Task: estimate the r2SCAN+rVV10 result for a surface O atom (bonded to Si, and to Ga of the adsorbate; 0.9 Å below the adsorbate-free surface's top heavy atom) beside reacted GaMe3 (split into C2H6Ga (on O) and CH3 (on Si)) on dried non-crystalline SiO2 with strained, surface-exposed Si and free OH at an areal density of 1.4 nm⁻² (surface coverage 0.69 nm⁻²) (remark: one small patch, and a learned potential made the glass; the surface is metastable, as it has a lower form; other products may be lower).
Answer: O-Si bond distance 1.59 Å and distance from surface O to the bonded Ga atom of the adsorbate 1.81 Å